r2SCAN+rVV10 gives a full inhibitor layer of benzoic acid (bound by PhCOOH → C7H5O2* + ½ H2) on bare Ru(0001) surface (1.57 nm² cell, 1.9 molecules per nm²) a largest pinhole diameter after desorption of the least strongly bound molecule of 7.0 Å, a covered area fraction (van der Waals spheres) of 0.85, a diameter of the widest gap between adsorbed molecules of 2.0 Å and an average elevation of the molecules' outermost atoms above the surface of 2.7 Å.

HSE06 ΔSCF on r2SCAN geometries predicts that an O atom (neighbours Ga at 1.85 Å (which has 4 O), In at 2.14 Å (4 O), Zn at 2.14 Å (4 O), Zn at 2.16 Å (5 O); 2.4 Å from the defect) at an O vacancy (charge +2; the missing O was bonded to 1 In, 1 Ga and 2 Zn; nearest metals In at 2.4 Å, Zn at 2.5 Å, Zn at 2.8 Å, Ga at 3.0 Å and Ga at 3.3 Å) in amorphous In-Ga-Zn oxide (In:Ga:Zn = 1:3:2) (remark: not checked against measurements; a learned potential made the glass; without the cell's charged background, about 0.2 eV higher per unit of positive charge) has an O 1s chemical shift in binding energy, referenced to the average of all O sites in the defect-free film of 0.36 eV.

r2SCAN+rVV10//rev-vdW-DF2 predicts that H-precovered Mo(110) (10.7 H per nm²) with adsorbed MoO2Cl2 (1.12 nm² cell) (remark: the same calculation in rev-vdW-DF2 missed its lab check on clean surfaces; the layer rearranges into a higher form than its reference, and a lower one may exist; it may split as it lands) has an adsorption energy (negative values indicate binding) of -4.45 eV and a weakening of adsorption relative to the clean surface (positive if weaker) of 1.12 eV.

binary-encounter-Bethe (BEB) theory on Hartree-Fock orbitals with an ωB97M-V threshold gives gaseous SeEtF (name: ethylfluoroselenium) (remark: not checked against measurements) a total electron ionization cross section at 70 eV of 9.94 Å², a total electron ionization cross section at 100 eV of 9.76 Å², a total electron ionization cross section at 200 eV of 7.85 Å², a total electron ionization cross section at 500 eV of 4.66 Å² and a total electron ionization cross section at 1000 eV of 2.84 Å².

detailed balance with unit sticking on rev-vdW-DF2 gives MoO2Br2 on Si-terminated tetragonal MoSi2(112) (remark: this method missed its lab check on binding energies; some starts fell apart, so it may be short-lived) a log10(kd/s⁻¹) for desorption at 200 °C of -13.5, a log10(kd/s⁻¹) for desorption at 300 °C of -8.0 and a log10(kd/s⁻¹) for desorption at 400 °C of -4.2.

ωB97X-D3(BJ) predicts that gaseous InMe2(CF3)⁺ (doublet, cation of: dimethyl(trifluoromethyl)indium) has a minimum center–ligand bond length r(In–C) of 2.084 Å, a largest In–C separation between centre and ligand of 2.924 Å, a minimum C-In-C angle of 92 deg and a largest C–In–C bond angle of 176 deg.

r2SCAN+rVV10 gives C2/m β-Ga2O3 as a free-standing (010) film of 7 cation layers (indexed on a 12.2 × 3.0 × 5.8 Å cell, bare) (remark: not checked against measurements; it may have no barrier to the lower form; only metastable) a tensile surface stress along the 5.81 Å in-plane lattice vector (compression negative) of -1.41 N/m, a surface stress in the in-plane direction orthogonal to the 5.81 Å edge of the surface cell (positive values tensile) of 1.19 N/m and a magnitude of the shear component of the surface stress along the 5.81 Å axis of 0.18 N/m.

HSE06 ΔSCF on r2SCAN geometries predicts that As on Si's site next to a vacancy of C in 4H-SiC (P63mc) (4H polytype, charge +1, on the C site with 4 Si at 1.88 to 1.90 Å and the Si site with 4 C at 1.89 to 1.90 Å, atom: As with 3 C at 1.97 Å, part of the defect) (remark: such values missed their lab check) has an As 3d core-level binding energy shift relative to substitutional As on the Si site in charge state +1 of -1.51 eV.

r2SCAN+rVV10//rev-vdW-DF2 gives adsorbed AlHI2 on Al/Rh-terminated RhAl(110) (remark: the same calculation in rev-vdW-DF2 missed its lab check; a bond is so stretched that an adsorbate may be little more than its pieces; some starts fell apart, so it may be short-lived) an adsorption energy (negative values indicate binding) of -3.45 eV and an E_form (ref. Al(s), HI(g), H2(g)) of -4.90 eV.

harmonic transition-state theory on RPBE//rev-vdW-DF2 gives the reaction CH3CHCH2* → CH3CHCH* + H* on Si-terminated NiSi2(111) a log10 k_fwd (s⁻¹) at 200 °C of -0.9, a log10 k_fwd (s⁻¹) at 300 °C of 1.6, a log10 k_fwd (s⁻¹) at 400 °C of 3.3, a log₁₀(k_−1/s⁻¹), reverse step, per site with θ = 1 for each reacting adsorbate, T = 300 °C of 0.0 and a log₁₀ of the surface reaction probability per collision from the gas phase at 300 °C of -14.0.

ωB97M-V//PBE0-D3(BJ) gives gaseous MoH5 a ground-state spin multiplicity (2S+1) of 2.

ωB97M-V/C-PCM//B3LYP-D4 gives the aqueous cleavage of the B-O bond of B(OH)2-OSi(OH)3 (a cluster model of borosilicate glass) by NH2OH (by its O) (3 further explicit waters, etchant at 1 mol/L, an alternative to the lowest path found, associative path) (remark: this method missed its lab check) an activation free energy at 25 °C (largest rise from the reactants or any earlier minimum) of 71.1 kJ/mol.